Sc3SiN [P4/mbm], (100) surface, 6.0 Å film
functional: DFT (PBEsol)
work function: 2.67 eV

AlNiHf(10-10) [P-62m], 5.9 Å film
functional: v2-sregTM
work function: 4.03 eV

ScYTe(100) [P4/nmm], 6.3 Å film
functional: DFT (PBEsol)
work function: 3.37 eV

NbHf2Te6 [C2/m], nanosheet, 1 layer
functional: HISS
work function: 4.84 eV

Ni5Cr(10-10) [P-62m], 3.7 Å film
functional: HSE06 hybrid DFT
remark: doubtful
work function: 4.32 eV

vanadium(III) sulfide(10-11) [R-3c], 7.0 Å film
functional: DFT (PBEsol)
remark: doubtful
work function: 5.09 eV

SnCo3Nb2(10-10) [P63/mmc], 4.3 Å film
functional: DFT (PBEsol)
work function: 4.38 eV

Al2NbZr3C2(11-20) [P3m1], 8.1 Å film
functional: HSE06 hybrid DFT
work function: 2.90 eV

Cu3NiLa3(100) [C2/m], 10.0 Å film
functional: HSE06 hybrid DFT
work function: 3.03 eV

Zn3PdY3Ge2(10-10) [P-62m], 11.8 Å film
functional: DFT (PBEsol)
work function: 3.11 eV

V5Ge(010) [Cmmm], 18.4 Å film
functional: optB88-vdW
work function: 4.97 eV

AlAg2Ba(10-10) [P63/mmc], 4.0 Å film
functional: r2SCAN+SOC
work function: 3.39 eV

Al5Ag3(110) [P4/mmm], 10.1 Å film
functional: DFT (PBEsol)
work function: 4.37 eV

ZnNi4(10-11) [R-3m], 8.6 Å film
functional: r2SCAN meta-GGA
work function: 4.46 eV

YIr4Ga6 [I-42m], (001) surface, 4.6 Å film
functional: r2SCAN meta-GGA
work function: 4.89 eV

NbW3Mo2 [Imma], (010) surface, 9.5 Å film
functional: r2SCAN meta-GGA
work function: 4.16 eV

NiRuY2(110) [Fm-3m], 9.5 Å film
functional: optB86b-vdW
work function: 3.63 eV

BaCaSi [Pnma], (100) surface, 12.7 Å film
functional: r2SCAN+rVV10
work function: 3.73 eV

PtAuSn4 [P4/mmm], (101) surface, 11.4 Å film
functional: AM05
work function: 3.92 eV

CuSr2(101) [I4/mcm], 10.3 Å film
functional: HSE06 hybrid DFT
remark: doubtful: the cells may differ in a second way, such as a distortion that only some of them made, so their differences needn't come from the stated change
work function: 2.54 eV

Al2CuPt2Ti(110) [P2/m], 11.3 Å film
functional: DFT (PBEsol)
work function: 4.47 eV

Sc5CoNi4 [P4/mmm], (110) surface, 6.6 Å film
functional: r2SCAN meta-GGA
remark: doubtful
work function: 3.73 eV

AlNiMoTa(110) [F-43m], 4.3 Å film
functional: vdW-DF3-opt2
work function: 4.59 eV

CuAu5(010) [Amm2], 7.1 Å film
functional: HSE06 hybrid DFT
remark: doubtful
work function: 4.87 eV

InPt2Ca2(010) [C2/c], 5.6 Å film
functional: DFT (PBEsol)
work function: 3.37 eV

Ni2YGe, (10-10)-cut slab, about 10 Å thick (on the ordered crystal's own axes), with Au for the outermost Ni
functional: DFT-LDA
work function: 3.66 eV

AlGa2Au3, (001)-cut slab, about 10 Å thick ({001} on the underlying tetragonal axes), with Ag for the outermost Au
functional: HSE06 hybrid DFT
remark: doubtful
work function: 3.54 eV

CeTeCl, (001)-cut slab, about 8 Å thick, with S for the outermost Te
functional: DFT (PBEsol)
work function: 4.59 eV

Au4SrBa(11-20) [P6/mmm], 9.5 Å film
functional: HSE06 hybrid DFT
remark: doubtful
work function: 3.20 eV

MgBa3Ge2(010) [Ibam], 23.0 Å film
functional: DFT (PBEsol)
work function: 2.00 eV

FeMnSi2(100) [P21], 8.9 Å film
functional: r2SCAN meta-GGA
remark: doubtful
work function: 4.30 eV

Mn3C2 [R-3c], (0001) surface, 6.6 Å film
functional: r2SCAN meta-GGA
work function: 4.87 eV